{"formula": "hexagonal molybdenum phosphide", "case": "-1.5% (11-20) biaxial strain", "xc": "DFT-LDA", "min. optical phonon freq. at Γ (imag. as negative) [cm^-1]": 432.0}
{"formula": "YInSc2N4", "sg": "P2/m", "xc": "PET-OMat-S (machine-learned potential)", "min. optical phonon freq. at Γ (imag. as negative) [cm^-1]": 111.0}
{"formula": "ScRh2CuB", "sg": "P4/mmm", "xc": "HSE06 hybrid DFT", "min. optical phonon freq. at Γ (imag. as negative) [cm^-1]": 67.89}
{"formula": "ordered ZrIn0.5Al0.5", "sg": "P4/mmm", "case": "-1% (100) biaxial strain", "xc": "HISS", "min. optical phonon freq. at Γ (imag. as negative) [cm^-1]": 109.0}
{"formula": "ordered AlAs0.6Sb0.4", "sg": "R3m", "xc": "r2SCAN meta-GGA", "min. optical phonon freq. at Γ (imag. as negative) [cm^-1]": 43.70}
{"formula": "Mg2AlNbO6", "sg": "I4/m", "xc": "r2SCAN meta-GGA", "min. optical phonon freq. at Γ (imag. as negative) [cm^-1]": -263.8, "orientationally averaged electronic relative permittivity εr,∞": 4.173, "isotropically averaged refractive index n(λ → ∞)": 2.043, "refractive index difference ne − no": -0.008}
{"formula": "VW2CN2", "sg": "C2", "xc": "r2SCAN meta-GGA", "min. optical phonon freq. at Γ (imag. as negative) [cm^-1]": 218.3}
{"formula": "AuNbTiTa", "sg": "P4mm", "case": "cell parameters taken from HfTiNbAu", "xc": "PET-OMat-S (machine-learned potential)", "min. optical phonon freq. at Γ (imag. as negative) [cm^-1]": 79.04}
{"formula": "CuIr2Y2", "sg": "Immm", "case": "-4.5% uniaxial strain parallel to [010]", "xc": "MACE-MPA-0 (machine-learned potential)", "min. optical phonon freq. at Γ (imag. as negative) [cm^-1]": 79.83}
{"formula": "Y2O2BrI", "sg": "P4mm", "xc": "MACE-MPA-0+D3(BJ) (machine-learned potential)", "remark": "doubtful: it relaxed to a cell whose proportions differ from the given one's by over 8%", "min. optical phonon freq. at Γ (imag. as negative) [cm^-1]": 71.76}
{"formula": "SrAgLiSi2", "sg": "I-4m2", "xc": "HSE06 hybrid DFT", "min. optical phonon freq. at Γ (imag. as negative) [cm^-1]": 104.6}
{"formula": "MgLiRbO2", "sg": "C2/m", "xc": "MACE-MPA-0 (machine-learned potential)", "min. optical phonon freq. at Γ (imag. as negative) [cm^-1]": 38.91}
{"formula": "CuFeC5N6O", "sg": "I4mm", "case": "+1.2% (001) biaxial strain", "xc": "GGA-PBEsol", "min. optical phonon freq. at Γ (imag. as negative) [cm^-1]": 15.74}
{"formula": "AlGaBeSe4", "sg": "I-4", "case": "-0.8% (001) biaxial strain", "xc": "PET-OMAD-S (machine-learned potential)", "min. optical phonon freq. at Γ (imag. as negative) [cm^-1]": 89.24}
{"formula": "Pt3NbTa", "sg": "Cmcm", "xc": "r2SCAN meta-GGA", "min. optical phonon freq. at Γ (imag. as negative) [cm^-1]": 65.70}
{"formula": "magnesium nitride (Mg3N2)", "sg": "R-3c", "case": "-1% uniaxial strain parallel to [0001]", "xc": "r2SCAN meta-GGA", "min. optical phonon freq. at Γ (imag. as negative) [cm^-1]": 231.2, "average κL at room temperature [W/(m K)]": 16.90, "in-plane (⊥ c) lattice thermal conductivity at room temperature [W/(m K)]": 16.43, "lattice thermal conductivity parallel to c (300 K) [W/(m K)]": 17.83, "κl,avg (300 K, no isotope scattering) [W/(m K)]": 17.70}
{"formula": "magnesium acetylide (MgC2)", "sg": "C2/m", "xc": "r2SCAN meta-GGA", "min. optical phonon freq. at Γ (imag. as negative) [cm^-1]": 153.0}
{"formula": "bismuth sulfochloride (BiSCl)", "sg": "P3m1", "xc": "PET-MAD-S 1.6+D3(BJ) (machine-learned potential)", "min. optical phonon freq. at Γ (imag. as negative) [cm^-1]": 101.0, "average κL at room temperature [W/(m K)]": 2.769, "in-plane (⊥ c) lattice thermal conductivity at room temperature [W/(m K)]": 3.655, "lattice thermal conductivity parallel to c (300 K) [W/(m K)]": 0.998, "κl,avg (300 K, no isotope scattering) [W/(m K)]": 2.776}
{"formula": "Sn4GaZnRh6", "sg": "P6/mmm", "xc": "GGA-PBEsol", "min. optical phonon freq. at Γ (imag. as negative) [cm^-1]": -102.3}
{"formula": "Ba2Cl5", "sg": "Ibam", "xc": "GGA-PBEsol", "min. optical phonon freq. at Γ (imag. as negative) [cm^-1]": 57.78}
{"formula": "Zn2GeTe4", "sg": "I-42m", "xc": "rev-vdW-DF2", "min. optical phonon freq. at Γ (imag. as negative) [cm^-1]": 45.31}
{"formula": "Sn2InNi3", "sg": "P6/mmm", "xc": "SG4", "min. optical phonon freq. at Γ (imag. as negative) [cm^-1]": 82.46}
{"formula": "HfSi4C3Ge2", "sg": "Cm", "xc": "PET-OMAD-S (machine-learned potential)", "min. optical phonon freq. at Γ (imag. as negative) [cm^-1]": 60.50}
{"formula": "MoAs2", "sg": "C2/m", "case": "+6.75% shear strain between [001] and [010]", "xc": "GGA-PBEsol", "min. optical phonon freq. at Γ (imag. as negative) [cm^-1]": 124.5}
{"formula": "ScVO4", "sg": "P2/c", "case": "-2.4% uniaxial strain along [010]", "xc": "GGA-PBEsol", "min. optical phonon freq. at Γ (imag. as negative) [cm^-1]": 140.9, "orientationally averaged electronic relative permittivity εr,∞": 6.797, "isotropically averaged refractive index n(λ → ∞)": 2.607}
{"formula": "vanadium ditelluride (VTe2)", "sg": "R3m", "xc": "r²SCAN+D3(BJ)", "min. optical phonon freq. at Γ (imag. as negative) [cm^-1]": 93.66}
{"formula": "Ag2BaGeS4", "sg": "I222", "xc": "r2SCAN meta-GGA", "min. optical phonon freq. at Γ (imag. as negative) [cm^-1]": 47.44, "average κL at room temperature [W/(m K)]": 0.625, "κl,avg (300 K, no isotope scattering) [W/(m K)]": 0.628}
{"formula": "Eu2Ag6AlGa3", "sg": "P-6m2", "xc": "PET-OMat-S (machine-learned potential)", "min. optical phonon freq. at Γ (imag. as negative) [cm^-1]": 51.55}
{"formula": "GaY3Se2", "sg": "Immm", "xc": "PET-OMAD-S (machine-learned potential)", "min. optical phonon freq. at Γ (imag. as negative) [cm^-1]": 84.49}
{"formula": "ZnPt2Zr", "sg": "P4/mmm", "xc": "SevenNet-0 (machine-learned potential)", "min. optical phonon freq. at Γ (imag. as negative) [cm^-1]": 22.64}
{"formula": "CdAu2Zr3", "sg": "P4/mmm", "xc": "GGA-PBEsol", "min. optical phonon freq. at Γ (imag. as negative) [cm^-1]": 60.18, "300 K lattice-scattering resistivity in the basal plane [micro-ohm cm]": 20.23, "ρc (phonon-limited, 300 K) [micro-ohm cm]": 35.43, "λe-ph": 0.689, "300 K electron mean free path [nm]": 3.868}
{"formula": "Pd4SrO8", "sg": "R-3m", "xc": "r2SCAN meta-GGA", "min. optical phonon freq. at Γ (imag. as negative) [cm^-1]": -250.5}